1. FeF3 (Fd-3m): r2SCAN+U one-dimensional rms displacement of Fe atoms at 0 K 0.041 Å, one-dimensional rms displacement of F atoms at 0 K 0.065 Å
2. kesterite CZTSe (I-4, #82): r2SCAN one-dimensional rms displacement of Cu atoms at 0 K 0.054 Å, one-dimensional rms displacement of Zn atoms at 0 K 0.049 Å, one-dimensional rms displacement of Sn atoms at 0 K 0.039 Å, one-dimensional rms displacement of Se atoms at 0 K 0.043 Å
3. orthorhombic La2OS2 (Cmc21, #36): r2SCAN one-dimensional rms displacement of La atoms at 0 K 0.035 Å, one-dimensional rms displacement of O atoms at 0 K 0.063 Å, one-dimensional rms displacement of S atoms at 0 K 0.053 Å
4. triclinic CaFe2(P2O7)2 (P-1, #2): r2SCAN+U one-dimensional rms displacement of Ca atoms at 0 K 0.058 Å, one-dimensional rms displacement of Fe atoms at 0 K 0.040 Å, one-dimensional rms displacement of P atoms at 0 K 0.040 Å, one-dimensional rms displacement of O atoms at 0 K 0.059 Å
5. orthorhombic BaCaSi (Pnma, #62): r2SCAN one-dimensional rms displacement of Ba atoms at 0 K 0.045 Å, one-dimensional rms displacement of Ca atoms at 0 K 0.055 Å, one-dimensional rms displacement of Si atoms at 0 K 0.060 Å
6. monoclinic Sr3Zn2P4 (C2/m, #12): r2SCAN one-dimensional rms displacement of Sr atoms at 0 K 0.043 Å, one-dimensional rms displacement of Zn atoms at 0 K 0.047 Å, one-dimensional rms displacement of P atoms at 0 K 0.052 Å
7. tetragonal Cu2MgSnTe4 (P-42m, #111): r2SCAN+rVV10 one-dimensional rms displacement of Cu atoms at 0 K 0.054 Å, one-dimensional rms displacement of Mg atoms at 0 K 0.062 Å, one-dimensional rms displacement of Sn atoms at 0 K 0.041 Å, one-dimensional rms displacement of Te atoms at 0 K 0.041 Å
8. orthorhombic In2AlN3 (Cmc21, #36): r2SCAN one-dimensional rms displacement of In atoms at 0 K 0.034 Å, one-dimensional rms displacement of Al atoms at 0 K 0.043 Å, one-dimensional rms displacement of N atoms at 0 K 0.051 Å
9. rhombohedral Cs3Ac3ThSe8 (R-3m, #166): r2SCAN+rVV10 one-dimensional rms displacement of Cs atoms at 0 K 0.050 Å, one-dimensional rms displacement of Ac atoms at 0 K 0.035 Å, one-dimensional rms displacement of Th atoms at 0 K 0.032 Å, one-dimensional rms displacement of Se atoms at 0 K 0.046 Å
10. cubic AgCoCr4Se8 (F-43m, #216): r2SCAN one-dimensional rms displacement of Ag atoms at 0 K 0.043 Å, one-dimensional rms displacement of Co atoms at 0 K 0.045 Å, one-dimensional rms displacement of Cr atoms at 0 K 0.044 Å, one-dimensional rms displacement of Se atoms at 0 K 0.041 Å
11. tetragonal Cs4K2CuSi2O8 (P42/mnm, #136): r2SCAN one-dimensional rms displacement of Cs atoms at 0 K 0.047 Å, one-dimensional rms displacement of K atoms at 0 K 0.059 Å, one-dimensional rms displacement of Cu atoms at 0 K 0.045 Å, one-dimensional rms displacement of Si atoms at 0 K 0.046 Å, one-dimensional rms displacement of O atoms at 0 K 0.067 Å
12. BiScTeO6 (P-31c): r2SCAN one-dimensional rms displacement of Bi atoms at 0 K 0.033 Å, one-dimensional rms displacement of Sc atoms at 0 K 0.042 Å, one-dimensional rms displacement of Te atoms at 0 K 0.029 Å, one-dimensional rms displacement of O atoms at 0 K 0.057 Å
13. tetragonal Zr2RuPdBi2 (I-42d, #122): r2SCAN one-dimensional rms displacement of Zr atoms at 0 K 0.036 Å, one-dimensional rms displacement of Ru atoms at 0 K 0.034 Å, one-dimensional rms displacement of Pd atoms at 0 K 0.035 Å, one-dimensional rms displacement of Bi atoms at 0 K 0.030 Å
14. tetragonal BaCuAsS4 (I-4, #82): r2SCAN+rVV10 one-dimensional rms displacement of Ba atoms at 0 K 0.044 Å, one-dimensional rms displacement of Cu atoms at 0 K 0.054 Å, one-dimensional rms displacement of As atoms at 0 K 0.044 Å, one-dimensional rms displacement of S atoms at 0 K 0.061 Å
15. tetragonal Al2SnTe (I-42d, #122): r2SCAN+rVV10 one-dimensional rms displacement of Al atoms at 0 K 0.057 Å, one-dimensional rms displacement of Sn atoms at 0 K 0.042 Å, one-dimensional rms displacement of Te atoms at 0 K 0.040 Å
16. orthorhombic Sr2ZnAs2 (Ibam, #72): r2SCAN+rVV10 one-dimensional rms displacement of Sr atoms at 0 K 0.045 Å, one-dimensional rms displacement of Zn atoms at 0 K 0.047 Å, one-dimensional rms displacement of As atoms at 0 K 0.044 Å
17. cubic ordered CdTe0.875Se0.125 (F-43m, #216): r2SCAN+rVV10 one-dimensional rms displacement of Cd atoms at 0 K 0.049 Å, one-dimensional rms displacement of Te atoms at 0 K 0.043 Å, one-dimensional rms displacement of Se atoms at 0 K 0.047 Å
18. CaAlSiH (P3m1): r2SCAN one-dimensional rms displacement of Ca atoms at 0 K 0.056 Å, one-dimensional rms displacement of Al atoms at 0 K 0.053 Å, one-dimensional rms displacement of Si atoms at 0 K 0.054 Å, one-dimensional rms displacement of H atoms at 0 K 0.140 Å
19. MnSc2ZrS6 (R3): r2SCAN one-dimensional rms displacement of Mn atoms at 0 K 0.052 Å, one-dimensional rms displacement of Sc atoms at 0 K 0.048 Å, one-dimensional rms displacement of Zr atoms at 0 K 0.040 Å, one-dimensional rms displacement of S atoms at 0 K 0.052 Å
20. monoclinic CaMg2Al2N4 (Cm, #8): r2SCAN one-dimensional rms displacement of Ca atoms at 0 K 0.049 Å, one-dimensional rms displacement of Mg atoms at 0 K 0.049 Å, one-dimensional rms displacement of Al atoms at 0 K 0.043 Å, one-dimensional rms displacement of N atoms at 0 K 0.053 Å
21. monoclinic LaAs2P3 (P21/m, #11): r2SCAN one-dimensional rms displacement of La atoms at 0 K 0.040 Å, one-dimensional rms displacement of As atoms at 0 K 0.047 Å, one-dimensional rms displacement of P atoms at 0 K 0.051 Å
22. MnCrGeO6 (P42nm): r2SCAN+U one-dimensional rms displacement of Mn atoms at 0 K 0.033 Å, one-dimensional rms displacement of Cr atoms at 0 K 0.034 Å, one-dimensional rms displacement of Ge atoms at 0 K 0.033 Å, one-dimensional rms displacement of O atoms at 0 K 0.050 Å
23. monoclinic Ca2ScMoO6 (P21/c, #14): r2SCAN+U one-dimensional rms displacement of Ca atoms at 0 K 0.049 Å, one-dimensional rms displacement of Sc atoms at 0 K 0.040 Å, one-dimensional rms displacement of Mo atoms at 0 K 0.031 Å, one-dimensional rms displacement of O atoms at 0 K 0.057 Å
24. alpha-gadolinium sesquisulfide: r2SCAN one-dimensional rms displacement of Gd atoms at 0 K 0.035 Å, one-dimensional rms displacement of S atoms at 0 K 0.050 Å